According to r²SCAN-D4/SMD//B3LYP-D4, the splitting of the Si–Si linkage in SiH2(SiH3)-SiH3 (a molecular model of silicon) by the combined action of two HF in water (adduct-free direct pathway, 1 M etchant as a preformed complex, 3 added explicit waters) (remark: this method missed its lab check; the change with temperature is unreliable) has a log10 of the pseudo-first-order Eyring rate constant per bond in s⁻¹ at 80 °C and 1 mol/L preassociated etchant of -6.2. At the PBEsol + Boltzmann transport with a constant mean free path level, AuPb2 (space group I4/mcm) (r2SCAN structure) (remark: not checked against measurements) shows a three-axis average of the transverse orbital MR at a field-mean free path product of 100 T nm of 1.9 %, a three-axis average of the transverse orbital MR at a field-mean free path product of 1000 T nm of 44 %, a relative resistivity change from orbital motion in a longitudinal magnetic field, averaged over three axes at Bℓ = 100 T nm of 1.1 % and a relative resistivity change from orbital motion in a longitudinal magnetic field, averaged over three axes at Bℓ = 1000 T nm of 26 %. According to RPBE on r²SCAN geometries, a Mn dopant on an Al site in CuAl2 (copper dialuminide) (space group No. 140) (remark: not checked against measurements) has a defect formation energy of dissolved Mn, chemical potentials fixed by bulk Mn and bulk Al of 0.43 eV. At the LAK on r²SCAN geometries level, an H atom (neighbours Ga at 1.78 Å (which has 5 O), In at 2.02 Å (5 O); nearest O at 2.44 and 2.45 Å) at interstitial H (charge -1; as H on metal; nearest metals Ga at 1.8 Å, In at 2.0 Å, In at 2.7 Å, In at 3.0 Å and Ga at 3.0 Å) in a-In–Ga–Zn–O with cation ratio In:Ga:Zn = 2:2:1 (remark: such values missed their lab check, which had only other elements; a learned potential made the glass; usually not the lowest form at this charge; the sign means little, as η is near 1) shows a NQCC C_Q for ²H of 0.035 MHz and an EFG asymmetry parameter η of 1. At the HSE06 on r²SCAN+rVV10 geometries level, a free-standing (110) slab of tetragonal (P42/nmc) HfO2 with 4 cation layers (H2O adsorbed on both surfaces at 2 per 26 Å² each, indexed to lattice parameters 3.6, 3.6 and 5.2 Å) (remark: not checked against measurements) shows an E_form from bulk monoclinic P21/c and free molecular H2O at 0 K of 97.7 meV per cation and an energy of the parent bulk crystal relative to the bulk monoclinic (P21/c) phase of 154.7 meV per cation. According to r²SCAN+rVV10, the reaction HfCp(NMe2)3 → C11H22HfN3* + H* (by C-H scission; HfCp(NMe2)3 = (cyclopentadienyl)tris(dimethylamido)hafnium) at a full inhibitor layer of trimethylamine (bound by NMe3 → C3H8N* + ½ H2; 3.4 per nm²), less one molecule per cell, on clean (110) facet of W (surface cell area 1.48 nm²) has a Bader net atomic charge of the reacting W at the saddle point of 0.30 e, a Bader net atomic charge of the reacting C at the saddle point of -0.33 e and a Bader net atomic charge of the reacting H at the saddle point of -0.13 e. According to B3LYP-D4/C-PCM with no outer waters, aqueous [Pd(C5H7O2)(H2O)2]⁺ (square planar, singlet, ligand bound by 2 carbonyl O; ligand, in any protonation state: acetylacetonate) (remark: a structure keeps a stray imaginary mode) has an O–H bond length for the most positively charged H of 0.974 Å, a zero-point energy (ZPE) of 428.5 kJ mol⁻¹ and a coordination number of the Pd center of 4. According to ωB97M-V/SMD//B3LYP-D4, the first intermediate in the aqueous cleavage of the Si-O bond of Si(OH)2-O in the ring Si(OH)2O(Si(OH)2O) (a cluster model of strained SiO2) by water (3 further explicit waters, in pure water, associative path; at this point: adduct) has a Wiberg bond order between the central Si and the leaving O of 0.64, an IAO atomic charge at the Si centre of 1.88 e and an IAO partial charge of the leaving oxygen atom of -1.06 e. At the B2GP-PLYP-D3(BJ)//ωB97X-D3(BJ) level, the gas-phase dissociative ionization e⁻ + MoCpMe2 → MoMe2 + Cp⁺ + 2 e⁻ (remark: not checked against measurements; a ground state's spin is unsure) shows a thermochemical threshold at 0 K of 11.64 eV. At the DFT-PBEsol level, polar orthorhombic (Pca21) ZrO2 with Ga on 3.12% of the cation sites and Nb on 3.12% of the cation sites (stress-free, one quasi-random Zr30GaNbO64 cell, uniform polarization reversal with the polar and spacer layers swapping roles) (remark: not checked against measurements; another path to the same state is lower) shows a ΔE_sw (switching barrier) of 86.7 meV per formula unit. According to one-shot HSE06 on r²SCAN+rVV10 orbitals and geometries, a free-standing (0001) film of 3 cation layers cut from wurtzite (P63mc) GaN (2×2 cell, with 3 × (F⁻ added on the positive face and H⁺ added on the negative face) per 35 Å² cell) (remark: not checked against measurements) has an E_surf (mean of both faces, relative to the crystal and free HF at 0 K) of 0.16 J m-2 and an E_rel (refs. bulk P63mc WZ and free HF, 0 K) of 59.8 meV per cation. According to HSE06-D3(BJ)//r²SCAN+rVV10, the etch step (*N)2SiF2 + H2O(g) → (*N)SiF2(OH) + *NH (H2O breaking the Si-N back bond; once the site has reacted with 1 HF) on amorphous Si3N4 slab bearing 4.3 NH2 and 4.3 NH per square nanometer of surface (site: Si, initial bonds: F 1.59 Å, F 1.60 Å, N 1.72 Å, N 1.73 Å, bond broken: 1.72 Å, cell area: 1.16 nm²) (remark: not checked against measurements; one patch of a glass that a learned potential made; one site of one small amorphous model; the surface is metastable, as it has a lower form) has an E_ads of the reactant (negative if bound) of -0.64 eV and a reaction energy from separated reactants to product at the most favorable site found of -1.28 eV. According to optB88-vdW//rev-vdW-DF2, CNH adsorbed on Si-terminated PtSi(011) (axes b < a < c) (remark: the same calculation in rev-vdW-DF2 missed its lab check) has a formation energy taking CH4(g), NH3(g) and H2(g) as reference states of 2.64 eV. According to rev-vdW-DF2, a single P-for-Ir substitution 3.5 Å under the terminating Si plane of IrSi(011) (axis convention b < a < c) (remark: a whole plane shifted sideways, so it may depend on the slab's size) has a height h of P above the top atoms of the bare surface of -3.31 Å, a P off-centering distance of 0.48 Å, a r(P–nearest Ir) of 2.40 Å, a r(P–nearest Si) of 2.40 Å, a Bader charge of the phosphorus atom of -0.31 e and a greatest distance moved by a host atom of 0.55 Å. At the TASK level, interstitial H near the interface of amorphous Al2O3 on amorphous InGaZn4O7 (1.5 Å into the amorphous Al2O3 from interface 2, bonded to 1 O at charge +1, bonded to 2 Al at charge -1) (remark: one site in one model; one charge is only metastable; its depth differs with its charge; the same calculation in HSE06 missed its lab check) shows a +1/0 CTL referenced to the VBM of amorphous InGaZn4O7 of 4.87 eV and a +1/-1 CTL referenced to the VBM of amorphous InGaZn4O7 of 2.63 eV. At the harmonic transition-state theory on optB88-vdW//rev-vdW-DF2 level, the reaction Ti(N(CH3)2)4* + H* → Ti(N(CH3)2)3* + HN(CH3)2* on Si-terminated C49-TiSi2(021) (axes a < c < b) (remark: the same calculation in rev-vdW-DF2 missed its lab check on barriers; the saddle is only one stage's, and another may be higher; DFT didn't follow the whole path) shows a log10 of the forward rate constant in site⁻¹ s⁻¹ at 200 °C and unit coverages of 3.5, a log10 of the forward rate constant in site⁻¹ s⁻¹ at 300 °C and unit coverages of 5.4, a log10 of the forward rate constant in site⁻¹ s⁻¹ at 400 °C and unit coverages of 6.8 and a log10 of the reverse rate coefficient in s⁻¹ per surface site at 300 °C, for unit coverages of the reacting species of 0.2. At the LAK on r²SCAN geometries level, SiGe (F-43m) at 6.25% B occupancy of the Ge site (1.5×10²¹ B atoms per cm³) (chemically ordered alloy, periodic neutral impurities, r2SCAN lattice of the undoped host, spin-orbit coupling neglected) (remark: the same calculation in HSE06 missed its lab check) shows an optical effective mass of the valence-band holes of 0.369 m_0 and an ω_p (unscreened) of 2.34 eV. At the rev-vdW-DF2//r²SCAN+rVV10 level, monolayer MoS2, after replacing 2.9 S per nm² by 2 O each (1.40 nm² cell) (remark: a rebuilt layer, which a real surface needn't reach; this coverage is unstable against its neighbours, or a lower structure was missed) shows a shift of the vacuum level from the unmodified surface, relative to the potential deep in the slab of 0.26 eV. At the DFT-r2SCAN level, O_i defect in amorphous Ga-Zn oxide, cation ratio Ga:Zn = 1:1 (site with a peroxide configuration at q = 0, O–Ga and O–Zn bonds of 1.91 and 2.00 Å on one O and 1.89 and 2.32 Å on the other, respectively) (remark: a learned potential made the glass; not checked against measurements, and a related check on crystals missed; a single hole may be bound too weakly; one site in one model; a lower form of another sort isn't counted) shows an effective Hubbard correlation energy U of the defect of -0.73 eV. According to RPBE + transition-state theory with a kT/h prefactor, a vacant O site near the interface of SiO2 on both polar faces of Al0.25Ga0.75N (1.0 Å into the amorphous SiO2 from interface 1, the metal face, (0001), of Al0.25Ga0.75N against SiO2, total charge 0, reaction: the O vacancy + H2 → 2 H on its cations) (remark: one path at one site in one model; the reactants have a lower arrangement; not checked against measurements) has an order of magnitude, log10(k/s⁻¹), of the forward rate with zero-point vibrational energy correction at 125 °C of 8.2 and an order of magnitude, log10(k/s⁻¹), of the forward rate with zero-point vibrational energy correction at 400 °C of 10.4. According to DFT-r2SCAN, a Zn atom (bonded to 4 O; 2.59 Å from the defect) at interstitial H (charge +1; as a hydroxyl; nearest metals In at 2.5 Å, Zn at 2.6 Å, Zn at 2.8 Å, Ga at 2.9 Å and Zn at 3.2 Å) in underdense amorphous InGaZnO4 of density 5.53 g/cm³ (remark: not checked against measurements; a learned potential made the glass; without the cell's charged background, about 0.2 eV higher per unit of positive charge; with the core hole its sign may differ) has a Zn 1s BE shift (initial state only) vs. mean Zn BE of the defect-free film of -0.06 eV and an initial-state Zn 1s core-level shift (CLS) from the same atom's binding energy in the pristine structure of 0.18 eV. At the optB88-vdW//rev-vdW-DF2 level, ScCp2 adsorbed on Al/Sc-terminated Al3Sc(111) (remark: the same calculation in rev-vdW-DF2 missed its lab check) shows a formation energy E_f with respect to solid scandium and gaseous CH4 and H2 of 7.88 eV. According to r²SCAN + transition-state theory with r²SCAN vibrations, CoSi2 (cobalt disilicide) (space group No. 225) (off-stoichiometric, +0.2 at.% Si) (remark: this method missed its lab check on diffusion in compounds; the vibrations may not be converged with the k-points; a lower path may exist) has a log10 of the mass-transport (non-tracer) diffusion coefficient of Co in cm²/s at 100 °C of -40.7, a log10 of the mass-transport (non-tracer) diffusion coefficient of Co in cm²/s at 300 °C of -27.7, a log10 of the mass-transport (non-tracer) diffusion coefficient of Co in cm²/s at 400 °C of -24.1 and a pre-exponential factor of the net-transport (not tracer) diffusion coefficient of Co of 0.0003 cm²/s. According to scalar-relativistic r²SCAN, a single gas-phase pair of neutral Ni and Rb atoms (lowest of the calculated electronic states) has a HOMO energy at 0.25 Å of -2.51 eV, a HOMO energy at 0.3 Å of -3.31 eV, a HOMO energy at 0.35 Å of -4.01 eV, a HOMO energy at 0.4 Å of -5.17 eV, a HOMO energy at 0.45 Å of -5.05 eV and a HOMO energy at 0.5 Å of -3.68 eV. At the HSE06 ΔSCF level, a Si atom (bonded to 4 C at 1.88 to 1.89 Å; 6.4 Å into the 4H-SiC from the interface at the C face (000-1) of 4H-SiC) in a stack of SiO2 on the polar planes of SiC (4H polytype, model 3) (remark: atoms' shifts narrowly missed their lab check; one small model of the interface; the frozen core made Si's shifts 12% too large in test molecules) shows an E_B − ⟨E_B⟩ for Si 2p (average taken inside the 4H-SiC) of 0.00 eV. At the HSE06-D3(BJ)//r²SCAN+rVV10 level, the reaction O-TaCl4* + BH3 → O-TaHCl3* + BH2Cl (ligand swap with a co-reactant; following O-H* + TaCl5 → O-TaCl4* + HCl; the grafted Ta is bonded to one O and one OH of the surface) on SiO2(101) surface (α-cristobalite) bearing 4.9 OH/nm² as single silanols (1.63 nm² supercell) (remark: not checked against measurements; the saddle may be that of another motion) shows a barrier height referenced to the adsorbed state of 1.04 eV, an apparent activation energy (TS relative to the separated reactants) of 0.11 eV, a reverse barrier from the adsorbed products of 0.45 eV and an overall reaction barrier, maximum energy rise from any state to a subsequent state, including product desorption of 1.30 eV. According to r²SCAN + T-matrix and Boltzmann transport, a Mn dopant on a C site in beta-silicon carbide (Q = +1 e, N_unpaired = 2, Mn shifted off the lattice site (quasi-interstitial with adjacent vacancy), free-carrier scattering omitted, N_defect = 1 x 10^20 cm^-3) (remark: this method missed its lab check on dopants that give free carriers; the defect's scattering is probably a little low; leaves out scattering by the defect's spin or reorientation; may not be converged in the phonon mesh) has a reduction in lattice thermal conductivity at 300 K of 61 % and an increase in thermal resistivity at 300 K of 3.1 m K/kW. At the r²SCAN-D4//ωB97X-D3(BJ) level, gaseous GeH3Ph (name: phenylgermane) (remark: not checked against measurements) shows a vertical IP of 8.99 eV and an adiabatic ionisation potential (AIP) of 8.79 eV. At the ωB97M-V/SMD//B3LYP-D4 level, the formation of SiH3(OH) and SiF2Cl(OH) from HCl and SiF2(OH)(OSiH3) in aqueous solution (1 M in pure H2O, no dissociation, no explicit solvent waters) (remark: checked against only a few measurements) shows a ΔG_rxn at 25 °C of 25.8 kJ mol⁻¹ and a Δ_rE (electronic) of 28.0 kJ mol⁻¹. At the optB88-vdW//rev-vdW-DF2 level, cyclo[CCHCHCHCHCH]* on Co(0001) (remark: the same calculation in rev-vdW-DF2 missed its lab check) shows a formation energy (reference species: CH4(g), H2(g)) of 5.97 eV. According to ωB97M-V//PBE0-D3(BJ), the gas-phase reaction SnH3Br → SnH2 + HBr (remark: not checked against measurements) has a reaction enthalpy at 298 K of 174.7 kJ mol⁻¹, a Gibbs free energy of reaction at 298 K and 1 bar of 133 kJ mol⁻¹, a Gibbs free energy of reaction at 500 K and 1 bar of 105 kJ mol⁻¹ and a Gibbs free energy of reaction at 700 K and 1 bar of 77 kJ mol⁻¹. According to r²SCAN+rVV10 with HSE06 band edges, a Cu dopant on an In site in AlAs4In3 (space group No. 215) (ordered alloy, at the chemical-potential limit that minimizes the defect formation energy, μ_Cu = 0 eV and μ_In = -0.72 eV referenced to the elements) (remark: the defect may not keep this charge in a larger cell; not checked against measurements) has a defect formation energy of the +2 charge state for E_F at the valence band edge of 2.58 eV and a defect formation energy of the +1 charge state for E_F at the valence band edge of 2.05 eV.